First-principles data

With PBEsol, we obtain for wurtzite AlN with 8.33% Gd on the cation sublattice ((0001) film, ε$_{xx}$ = ε$_{yy}$ = -1%, single SQS cell (Al$_{44}$Gd$_{4}$N$_{48}$)) (remark: not checked against measurements) a lattice parameter a of 3.144 Å and a lattice constant c of 5.076 Å.
With PBEsol, we obtain for zinc blende Ga0.75Sc0.25N with Al on 8.33% of the cation sites (stress-free, one quasi-random Ga32Sc12Al4N48 cell) a lattice parameter a of 4.575 Å.
Calculations on Be-Zr co-doped wurtzite AlN with 8.33% Be and 8.33% Zr on the cation sites (zero external stress, random alloy modelled by one Al$_{40}$Be$_{4}$Zr$_{4}$N$_{48}$ SQS) with LDA (remark: not checked against measurements) yield a lattice parameter a of 3.119 Å and a lattice constant c of 4.911 Å.
Calculations on polar o-ZrO$_{2}$ with 12.5% of the cations replaced by Ce ((111) film, ε$_{xx}$ = ε$_{yy}$ = +2%, single SQS cell (Zr$_{28}$Ce$_{4}$O$_{64}$)) with PBEsol (remark: not checked against measurements) yield a lattice parameter a of 5.332 Å, a b of 5.145 Å and a lattice constant c of 5.162 Å.
Calculations on wurtzite AlN with Zn on 16.7% of the cation sites and Si on 16.7% of the cation sites (stress-free, one quasi-random Al32Zn8Si8N48 cell) with r²SCAN (remark: not checked against measurements) yield a lattice parameter a of 3.103 Å and a lattice constant c of 5.005 Å.
With LDA, we obtain for Si-substituted perovskite BaTiO$_{3}$ (1 Si on Ti sites per 8 formula units) (R3m phase, no external stress, a ≤ b ≤ c in pseudocubic notation) (remark: not checked against measurements; functionals give different space groups) a lattice parameter a of 3.922 Å, a lattice constant b of 3.922 Å, a lattice parameter c of 3.922 Å, a volume per f.u. of 60.32 Å^3 and an average M–X–M angle between connected octahedra of 175.2 degrees.
Calculations on Ca/V co-substituted AlN in the layered hexagonal phase, kept flat, with cation-site fractions of 4.17% and 2.08%, respectively (zero external stress, random alloy modelled by one Al$_{45}$Ca$_{2}$VN$_{48}$ SQS) with PBEsol (remark: not checked against measurements) yield a lattice parameter a of 3.330 Å and a lattice constant c of 4.179 Å.
With r²SCAN, we obtain for Pt$_{2}$Al (space group Pnma) (lattice parameters b < a < c) a lattice parameter a of 5.418 Å, a lattice constant b of 4.076 Å and a lattice parameter c of 7.933 Å.